First-principles data

VScAs3I3 (Pm, No. 6) was studied in PBE+D3(BJ), where its net spin moment equals 0.28 μB per atom.
Within DFT (PBE), MnPbSe2 (I4_1/amd, No. 141) is found to have a net spin moment of 0.00 μB per atom.
Within DFT (PBEsol), ordered Zr2AlSb0.5P0.5 (Pm, No. 6) is found to have an electronic DOS in a window of about ±0.2 eV centered on the Fermi energy of 0.337 states/eV per atom.
Within DFT (PBEsol), ordered Ga0.5Al0.5Sb (P3m1, No. 156) (-1% biaxial strain parallel to (11-20)) (remark: without LO-TO splitting) is found to have a top zone-centre optical mode of 323 cm⁻¹.
B3PSb2 (P3m1, No. 156) (+2% biaxial strain parallel to (0001)) was studied in DFT-LDA, where its calculated direct band gap equals 0.809 eV.
Within DFT (r2SCAN), c-boron nitride (-1% biaxial strain parallel to (001)) is found to have a strain energy Es of 3.659 meV atom⁻¹ and a mean in-plane stress (negative in compression) of -9.562 GPa.
Within DFT (PBEsol), Ta2Nb2TiMoN6 (P-6) is found to have a V/N of 10.9 Å³ per atom.
InGaN2 (P3m1) (-2% uniaxial strain along [11-20]) was studied in SevenNet-l3i5 (machine-learned potential), where its strain energy Es equals 3.060 meV atom⁻¹ and its axial stress under uniaxial loading (tensile positive) equals -3.572 GPa.
Within optB88-vdW, ordered Sr0.5Ca0.5SnO3 (I-42m, No. 121) (remark: doubtful: it includes the strain energy of another functional's geometry) is found to have an enthalpy of formation of -2.38 eV atom⁻¹.
MgCd5S3Se3 (P3m1) (-1% biaxial strain in the (0001) plane) was studied in DFT (PBE), where its lattice strain perpendicular to the (0001) planes equals 0.854 %.
W3Ti2HfN6 (P3m1, No. 156) was studied in PET-OMAD-S (machine-learned potential), where its enthalpy of formation equals -1.01 eV atom⁻¹.
Zr4CN (P2/c, No. 13) was studied in DFT (PBE), where its calculated density equals 6.379 g/cm3, its mean nearest-neighbour distance equals 2.265 Å, its cell parameter a equals 5.823 Å, its b lattice parameter equals 6.491 Å, its c-axis length equals 5.823 Å and its lattice parameter β (conventional cell) equals 112.3 degrees.
Ge2Si (P3m1) was studied in DFT (PBE), where its shear modulus (VRH average) equals 52.37 GPa, its VRH Young's modulus equals 125.8 GPa, its elastic stiffness constant C11 equals 147.1 GPa, its elastic stiffness constant C12 equals 36.46 GPa and its elastic stiffness constant C13 equals 27.10 GPa.
Within PET-OMat-S (machine-learned potential), In4N2PSb (Cm, No. 8) (-1% biaxial strain parallel to (001)) is found to have a strain energy Es of 1.306 meV atom⁻¹ and a mean in-plane stress (negative in compression) of -0.912 GPa.
Within TPSS, cubic perovskite yttrium monoaluminate is found to have an enthalpy of formation of -3.36 eV atom⁻¹. Experiment gives YAlO3 (perovskite, Pnma) a formation enthalpy of -1813.4 kJ/mol (298 K).
Within DFT (PBE), Pb2HfTiO6 (P4mm) is found to have a static relative permittivity of 105.9.
Within PET-OMAD-S (machine-learned potential), TaSi2CGe2 (P3m1, No. 156) is found to have a lowest zone-centre optic mode frequency (negative when imaginary) of 19.77 cm⁻¹.
Al5BN3As3 (Cm, No. 8) (pressure: 3 GPa) was studied in DFT (PBEsol), where its V/N equals 14.2 Å³ per atom.
BiScPb2O6 (P4/mmm, No. 123) (pressure: 3 GPa) was studied in CHGNet 0.3.0 (machine-learned potential), where its V/N equals 14.6 Å³ per atom.
Within r2SCAN+D3(BJ), tin ditelluride (P6_3mc, No. 186) is found to have a calculated density of 6.528 g/cm3, a mean nearest-neighbour distance of 2.964 Å, a cell parameter a of 4.152 Å, a c-axis length of 12.74 Å and a ⟨d⟩ from the Te site to its 3 NNs of 2.966 Å.
silver mercuric iodide (I-4, No. 82) ((001) in-plane biaxial strain of +2.4%, no out-of-plane cell relaxation) was studied in DFT (PBE), where its strain energy Es equals 3.300 meV atom⁻¹ and its mean in-plane stress (negative in compression) equals 0.506 GPa.
Within PBE+D3(BJ), ZnSe (P63/mmc) is found to have a calculated density of 6.452 g/cm3, a mean nearest-neighbour distance of 2.648 Å, a cell parameter a of 3.754 Å, a c-axis length of 6.090 Å and a shortest Zn nearest-neighbor distance of 2.648 Å. Experimentally, ZnSe (cubic, F-43m) has a density of 5.26 g/cm³.
PbCs2GeCl6 (P4/mmm, No. 123) was studied in HSE03, where its calculated bandgap equals 1.89 eV.
gold dioxide (Cmcm, No. 63) was studied in rVV10 (remark: doubtful), where its b lattice parameter equals 10.53 Å and its c-axis length equals 5.075 Å.